## Mg₄NiZn in Fmmm, #69, Au at the Zn position, sublattice concentration 1/4
PBEsol results
ΔE_sub: -1.2 eV